[RPBE//rev-vdW-DF2] adlayer of CH3C on Al/Cu-terminated θ-CuAl2(101), 1.41 nm² cell (remark: not checked against measurements): integral formation energy per adsorbate at 0.7 nm⁻², CH4(g)/H2(g) references = 3.17 eV
[optB88-vdW//rev-vdW-DF2] adlayer of dmap on Al-terminated Ni2Al3(10-11), 1.21 nm² cell, dmap: 1-dimethylamino-2-propoxide (remark: not checked against measurements; lies above a mixture of thinner and denser layers in rev-vdW-DF2): mean formation energy per adsorbate at 3.3 per nm², referenced to CH4(g), H2O(g), NH3(g) and H2(g) = 2.47 eV
[RPBE//rev-vdW-DF2] Al(CH3) adlayer on the Al-terminated NiAl(100) surface, 1.0 nm² cell (remark: not checked against measurements): average formation energy per adsorbed species at 1.0 per square nanometre, referred to solid aluminum and the gases CH4 and H2 = -0.44 eV, average formation energy per adsorbed species at 2.0 per square nanometre, referred to solid aluminum and the gases CH4 and H2 = -0.38 eV, average formation energy per adsorbed species at 4.0 per square nanometre, referred to solid aluminum and the gases CH4 and H2 = -0.22 eV, average formation energy per adsorbed species at 6.0 per square nanometre, referred to solid aluminum and the gases CH4 and H2 = -0.02 eV, average formation energy per adsorbed species at 7.0 per square nanometre, referred to solid aluminum and the gases CH4 and H2 = 0.11 eV, average formation energy per adsorbed species at 8.0 per square nanometre, referred to solid aluminum and the gases CH4 and H2 = 0.26 eV
[RPBE//rev-vdW-DF2] an adlayer of OH on Al-terminated D023-ZrAl3(110), 1.47 nm² cell (remark: not checked against measurements; the surface itself rearranges; at best metastable in rev-vdW-DF2; lies above a mixture of thinner and denser layers in rev-vdW-DF2; may be far too high, as forms that rebuild the surface were set aside): integral formation energy per adsorbate at 18.4 nm⁻², H2O(g)/H2(g) references = -0.77 eV